DFT results

Crystal, Method, Remark, Reaction barrier referenced to the separately adsorbed reactants [eV]
reaction of adsorbed Ru(OH) with adsorbed H to give adsorbed Ru and adsorbed H2O on the (10-11) surface of ruthenium, RPBE//rev-vdW-DF2, "the saddle is only one stage's, and another may be higher; DFT didn't follow the whole path", 1.52